First-principles data

At the r2SCAN meta-GGA level, BaPdGa in P213 shows a colour CIELAB (L*) of 79, a colour CIELAB (a*) of -5, a colour CIELAB (b*) of 9 and a colour CIELAB (C*) of 10.

At the r2SCAN meta-GGA level, palladium sulfide (Pd₃S) in I4̄, #82 shows a colour CIELAB (L*) of 77, a colour CIELAB (a*) of 1, a colour CIELAB (b*) of 2 and a colour CIELAB (C*) of 2.

According to r2SCAN meta-GGA, scandium ruthenium silicide (ScRu₂Si) in P4/mmm, #123 has a colour CIELAB (L*) of 70, a colour CIELAB (a*) of -1, a colour CIELAB (b*) of -2 and a colour CIELAB (C*) of 2.

At the r2SCAN meta-GGA level, SrLa₂Cu₂ intermetallic in P4/mbm, #127 shows a colour CIELAB (L*) of 80, a colour CIELAB (a*) of -2, a colour CIELAB (b*) of 6 and a colour CIELAB (C*) of 6.

According to r2SCAN meta-GGA, Zr₅Si₃P in P6₃/mcm, #193 has a colour CIELAB (L*) of 77, a colour CIELAB (a*) of -1, a colour CIELAB (b*) of 5 and a colour CIELAB (C*) of 5.

According to r2SCAN meta-GGA, Mg₅Au₄Sn intermetallic in P4/mmm, #123 has a colour CIELAB (L*) of 94, a colour CIELAB (a*) of -1, a colour CIELAB (b*) of 3 and a colour CIELAB (C*) of 3.

At the r2SCAN meta-GGA level, scandium gallium boride (Sc₂GaB₂) in Cmmm, #65 shows a colour CIELAB (L*) of 71, a colour CIELAB (a*) of -1, a colour CIELAB (b*) of -2 and a colour CIELAB (C*) of 2.

According to r2SCAN meta-GGA, FePd₅Au₂ intermetallic in I4/mmm, #139 has a colour CIELAB (L*) of 83, a colour CIELAB (a*) of 1, a colour CIELAB (b*) of 4 and a colour CIELAB (C*) of 4.

According to r2SCAN meta-GGA, ScTiCuGa intermetallic in F4̄3m, #216 has a colour CIELAB (L*) of 70, a colour CIELAB (a*) of 4, a colour CIELAB (b*) of -2 and a colour CIELAB (C*) of 5.

At the r2SCAN meta-GGA level, CeW₂Si₂C in P4/mmm, #123 shows a colour CIELAB (L*) of 76, a colour CIELAB (a*) of -2, a colour CIELAB (b*) of 3 and a colour CIELAB (C*) of 3.

At the r2SCAN meta-GGA level, TiV₂Cu intermetallic in P4mm, #99 shows a colour CIELAB (L*) of 80, a colour CIELAB (a*) of -1, a colour CIELAB (b*) of 3 and a colour CIELAB (C*) of 3.

At the r2SCAN meta-GGA level, rhodium iridium germanide (Rh₂IrGe₄) in C2/m, #12 shows a colour CIELAB (L*) of 75, a colour CIELAB (a*) of 0.00, a colour CIELAB (b*) of 3 and a colour CIELAB (C*) of 3.

At the r2SCAN meta-GGA level, La₃Pt₇Ga₄ intermetallic in C2/m, #12 shows a colour CIELAB (L*) of 77, a colour CIELAB (a*) of 0.00, a colour CIELAB (b*) of 1 and a colour CIELAB (C*) of 1.

According to r2SCAN meta-GGA, Ba₃Mg₂Ag₂Au₄ intermetallic in P3̄m1, #164 has a colour CIELAB (L*) of 83, a colour CIELAB (a*) of 1, a colour CIELAB (b*) of -1 and a colour CIELAB (C*) of 2.

At the r2SCAN meta-GGA level, TiW₇ intermetallic in R3̄m, #166 shows a colour CIELAB (L*) of 79, a colour CIELAB (a*) of 2, a colour CIELAB (b*) of 3 and a colour CIELAB (C*) of 4.

At the r2SCAN meta-GGA level, SrMgPt₂Al intermetallic in I4̄m2, #119 shows a colour CIELAB (L*) of 81, a colour CIELAB (a*) of -1, a colour CIELAB (b*) of 13 and a colour CIELAB (C*) of 13.

At the r2SCAN meta-GGA level, ZrTiIr2 in P4/mmm shows a colour CIELAB (L*) of 80, a colour CIELAB (a*) of -2, a colour CIELAB (b*) of 3 and a colour CIELAB (C*) of 3.

According to r2SCAN meta-GGA, TiAu9 in C2/m has a colour CIELAB (L*) of 87, a colour CIELAB (a*) of -2, a colour CIELAB (b*) of 6 and a colour CIELAB (C*) of 6.

According to r2SCAN meta-GGA, titanium tungsten phosphide (TiWP₂) in P3̄m1, #164 has a colour CIELAB (L*) of 78, a colour CIELAB (a*) of 1, a colour CIELAB (b*) of 5 and a colour CIELAB (C*) of 6.

According to r²SCAN+rVV10, Ba₃Sn₂Bi₃ intermetallic in C2/m, #12 has a colour CIELAB (L*) of 74, a colour CIELAB (a*) of -2, a colour CIELAB (b*) of -1 and a colour CIELAB (C*) of 2.

At the r2SCAN meta-GGA level, Sr3Ni2Ir7 in R-3m shows a colour CIELAB (L*) of 86, a colour CIELAB (a*) of -2, a colour CIELAB (b*) of 1 and a colour CIELAB (C*) of 2.

At the r2SCAN meta-GGA level, YCuGe in P63/mmc shows a colour CIELAB (L*) of 76, a colour CIELAB (a*) of 6, a colour CIELAB (b*) of 16 and a colour CIELAB (C*) of 16.

According to r²SCAN+rVV10, Sr₂Sn₃Bi₃ intermetallic in P6̄2m, #189 has a colour CIELAB (L*) of 81, a colour CIELAB (a*) of -3, a colour CIELAB (b*) of -2 and a colour CIELAB (C*) of 4.

According to r2SCAN meta-GGA, Ba₂AgZn₃Sn₄ intermetallic in P4̄m2, #115 has a colour CIELAB (L*) of 77, a colour CIELAB (a*) of -1, a colour CIELAB (b*) of -3 and a colour CIELAB (C*) of 3.